Calculated properties

compound	case	functional	remark	total in-plane IR intensity per cell (both components added) [km/mol]
α-cristobalite SiO2(101) with 4.9 single silanols per nm²	band of the bend of CH bonded to two C and Hf (mixed with the C-C stretch of CH bonded to two C and Hf; the 4th highest in wavenumber of 6 such; 4 modes per cell) at the reacting site after the step O-H* + HfCp2Me2 → O-Hf(C5H5)2Me* + CH4, 1.6 nm² cell	PBEsol	not checked against measurements; the product may have lower forms; rough, from few k-points	48